PET-OMat-S (machine-learned potential) run on CaGaScZn (F-43m, no. 216), (110) surface, film 12.2 angstroms in thickness finished: surface energy per unit area = 0.73 J/m²
DFT (LDA) run on ZrGeO4 (I41/a), (101) surface, 4.4 Å film finished: electron affinity (EA) = 4.02 eV
DFT (LDA) run on AlBNi3Y (P6/mmm, no. 191) finished: N(E) within ~0.4 eV of E_F = 0.618 states/eV per atom
DFT-r2SCAN run on YNiAl4Ge2 (R-3m), (11-20) surface, 8.1 Å film finished: N(E) within ~0.2 eV of E_F = 0.430 states/eV per atom